{"compound": "methylated amorphous SiO2 as a model for SiOCH, with 2.8 Si–CH3 nm⁻² and 1.4 OH nm⁻²", "system": "Co(CO)3(NO) adsorbed, simulation cell cross-section 1.45 nm²", "method": "rev-vdW-DF2//r2SCAN+rVV10", "remark": "not checked against measurements; one patch of a glass that a learned potential made; the slab may have a lower form", "E_ads of the molecule (negative = bound) [eV]": -0.41}